DFT results

Within r2SCAN, orthorhombic CrGaRu₂Zn [Pmmn, orthorhombic] (2 + 2 superlattice) is found to have a mean interatomic distance between gallium and its 12 nearest neighbouring atoms of 2.726 Å.